{"compound": "rhombohedral BiSbSe₃", "space_group": "R3m", "system": "2D slab, 3-layer", "method": "HSE06", "remark": "doubtful", "CBM depth below vacuum [eV]": 5.14}
{"compound": "tetragonal Cs₃BrI₂ (110)", "space_group": "P4/mmm", "system": "slab thickness = 9.4 Å", "method": "LDA", "CBM depth below vacuum [eV]": 1.83}
{"compound": "orthorhombic ordered In₀.₅Al₀.₅P (010)", "space_group": "Pmc2₁", "system": "slab thickness = 13.8 Å", "method": "HSE06@PBE", "remark": "doubtful: the step to a band edge, which was taken from another method's bands, may not hold here", "CBM depth below vacuum [eV]": 3.65}
{"compound": "Ga2PAs", "space_group": "P3m1", "system": "(11-20) surface, 3.9 Å film", "method": "PBE", "CBM depth below vacuum [eV]": 3.74}
{"compound": "rhombohedral ZnSiSb₂ (112̄0)", "space_group": "R3m", "system": "slab thickness = 4.3 Å", "method": "PBEsol", "CBM depth below vacuum [eV]": 4.26}
{"compound": "monoclinic SnZrF₆", "space_group": "P2/c", "system": "2D slab, 2-layer", "method": "LDA", "CBM depth below vacuum [eV]": 2.56}
{"compound": "orthorhombic ordered Ga₀.₈Al₀.₂P₀.₂As₀.₈ (100)", "space_group": "Imm2", "system": "slab thickness = 4.0 Å", "method": "PBEsol", "remark": "doubtful: the k-points may have missed a band edge, or a crossing of bands", "CBM depth below vacuum [eV]": 3.73}
{"compound": "beta-disodium disulfide (112̄0)", "system": "slab thickness = 8.9 Å", "method": "PBEsol", "CBM depth below vacuum [eV]": 2.60}
{"compound": "LiO4Br", "system": "Cl substituting for Br in a sheet, 1 in 4", "method": "HSE06", "CBM depth below vacuum [eV]": 4.08}
{"compound": "muriate of potash", "system": "thin (110)-oriented layer, roughly 8 Å in thickness, outermost K sites occupied by Rb", "method": "HSE06", "CBM depth below vacuum [eV]": 0.93}
{"compound": "CdI2-type platinum(IV) selenide", "system": "2D slab, 2-layer", "method": "PBE+D3(BJ)", "CBM depth below vacuum [eV]": 4.60}
{"compound": "rhombohedral SnBiSbTe₄", "space_group": "R3m", "system": "2D slab, 2-layer", "method": "HSE03", "remark": "doubtful", "CBM depth below vacuum [eV]": 4.39}
{"compound": "ordered Sn₀.₅Ge₀.₅Sb₂Se₄", "system": "2D slab", "method": "LDA", "remark": "doubtful", "CBM depth below vacuum [eV]": 5.47}
{"compound": "Sn4SeS7", "space_group": "P3m1", "system": "sheet, 2 layers", "method": "PBE+D3(BJ)", "remark": "doubtful", "CBM depth below vacuum [eV]": 5.16}
{"compound": "monoclinic KO₃Cl (010)", "space_group": "P2₁/m", "system": "slab thickness = 11.2 Å", "method": "PBEsol", "CBM depth below vacuum [eV]": 1.64}
{"compound": "lithium metaniobate", "system": "thin (101̄1)-oriented layer, roughly 9 Å in thickness, outermost O sites occupied by S", "method": "PBE", "CBM depth below vacuum [eV]": 4.50}
{"compound": "zinc monosulfide", "system": "thin (101̄0)-oriented layer, thickness: approx. 10 Å", "method": "r²SCAN", "CBM depth below vacuum [eV]": 3.32}
{"compound": "wurtzite CdTe", "space_group": "P63mc", "system": "(11-20) surface, 9.4 Å film", "experiment": "CdTe (cubic, F-43m): electron affinity = 4.28 eV", "method": "PBE+D3(BJ)", "CBM depth below vacuum [eV]": 3.78}
{"compound": "orthorhombic ordered Ge₀.₅Si₀.₅O₂ (100)", "space_group": "Pmn2₁", "system": "slab thickness = 4.2 Å", "method": "HSE06@PBE", "CBM depth below vacuum [eV]": 6.68}
{"compound": "monoclinic W₂MoS₅Se", "space_group": "Cm", "system": "2D slab, 2-layer", "method": "r2SCAN+D3(BJ)", "remark": "doubtful", "CBM depth below vacuum [eV]": 4.39}
{"compound": "MgCdSe2", "space_group": "R-3m", "system": "(11-20) surface, 3.9 Å film", "method": "PBE", "CBM depth below vacuum [eV]": 4.05}
{"compound": "tetragonal BaCdSbF (100)", "space_group": "P4/nmm", "system": "slab thickness = 9.3 Å", "method": "PBEsol", "CBM depth below vacuum [eV]": 2.46}
{"compound": "rhombohedral Ba₂PCl (112̄0)", "space_group": "R3̄m", "system": "slab thickness = 6.9 Å", "method": "PBEsol", "CBM depth below vacuum [eV]": 2.38}
{"compound": "hexagonal RbSn₃ (0001)", "space_group": "P6₃/mmc", "system": "slab thickness = 10.7 Å", "method": "PBEsol", "CBM depth below vacuum [eV]": 3.34}